When Os diffusion via vacancies in RuAl (ruthenium aluminide) (Pm3̄m) (on Al's site, paired with a vacancy of Al) is calculated with optB86b-vdW on r2SCAN geometries (remark: the same calculation in r2SCAN missed its lab check; an upper bound; a lower path may be missing; the vacancy wasn't relaxed in its final electronic state), the diffusion activation energy at constant vacancy concentration is 3.53 eV.
When Ti diffusion via vacancies in ScAl (Pm3̄m) (on Al's site, paired with a vacancy of Al) is calculated with r²SCAN (remark: this method missed its lab check; the whole cell distorts, so it may depend on the cell's size; an upper bound), the diffusion activation energy at constant vacancy concentration is 3.01 eV.
We ran r²SCAN on Rh migration by the vacancy mechanism in IrSi (Pnma) (starting from Rh on Si's site and a vacancy of Si, whose lowest pair has Rh moved to Ir's site, axes b < a < c) (remark: this method missed its lab check; an upper bound) and found that its diffusion activation energy at constant vacancy concentration is 0.26 eV.
We ran RPBE on r2SCAN geometries on Nb diffusion via vacancies in CuAl₂ (copper dialuminide) (I4/mcm) (on Al's site, paired with a vacancy of Al) (remark: the same calculation in r2SCAN missed its lab check) and found that its diffusion activation energy at constant vacancy concentration is 0.70 eV.